## Nb5Ru6Pt intermetallic (#12), Ta_Nb defect (site 3 of 3), 1 of 10 replaced
DFT (r2SCAN) results
density of states within about 0.4 eV of the Fermi energy: 0.663 states/eV per atom

## Nb3WMo2 (Cmmm), neutral Nb vacancy (next to 4 Nb and 4 W), 24-atom cell
r2SCAN+SOC results
density of states within about 0.4 eV of the Fermi energy: 0.755 states/eV per atom

## elemental bismuth (#194), neutral Bi_i defect, pure-element reservoirs, 32-atom supercell
DFT (PBEsol) results
defect formation energy: 0.34 eV

## calcium silicon nitride (#33), C_N defect (site 1 of 2), 1 of 16 replaced
hybrid DFT (HSE06) results
calculated maximum gap around the Fermi energy: 2.650 eV
calculated HOMO-LUMO gap: 1.751 eV
net μ_spin per cell: 1 μB
maximum local spin moment: 0.419 μB
experimental value: undoped CaSiN2 (orthorhombic, Pbca): optical gap = 4.16 eV (approximate value, diffuse reflection spectrum)

## CsHIF7 (#2), (100) surface plane, 10.2 Å slab
DFT (PBEsol) results
surface energy per unit area: 0.13 J/m²

## MnAg4Au4Cu2 (Cm)
DFT (PBEsol) results
mass per unit volume: 13.52 g/cc
mean distance to the closest neighbouring atom: 2.721 Å
a-axis lattice constant: 14.19 Å
b: 4.008 Å
cell length c: 6.330 Å
cell angle beta (conventional cell): 106.9 °

## Fe4Pd4Ni5, (100) film, about 9 Å thick (on the ordered crystal's own axes), with Mn for the outermost Fe
HISS results
remark: doubtful: the cells may be in different spin or electronic states, so their differences needn't come from the stated change
density of states within about 0.2 eV of the Fermi energy: 0.156 states/eV per atom
spin polarisation in the vicinity of the Fermi level: -14.49 %

## Sc2Zr6SO (#225)
AM05 results
average volume per atom: 20.4 A^3/atom